Computed values

Task: estimate the DFT-PBE result for SnGe (P63/mmc) (remark: doubtful: it includes the strain energy of another functional's geometry).
Answer: relative total energy (I-4m2 phase taken as zero) 27.73 meV per atom